| Compound | Symmetry | Method | Result |
|---|---|---|---|
| chalcopyrite CuGaSe₂ | - | r2SCAN+rVV10 | mean electron effective mass 0.09 m_e |
| AcN | P6₃mc | hybrid DFT (HSE06) | computed band gap 0.87 eV |
| CuCd₂InSe₄ | Cm | r2SCAN+rVV10 | volume 26.2 Å³/atom |
| Ba₄CeMn₃O₁₂ | R3̄m | r2SCAN+U | formation energy -2.81 eV/atom |